{"compound": "Sr6SeSTe4", "space_group": "No. 12", "method": "DFT (LDA)", "remark": "doubtful: it includes the strain energy of another functional's geometry", "Sr3SeTe2–Sr3STe2 mixing energy (P-3m1 endmembers as reference) [meV atom⁻¹]": 1.116}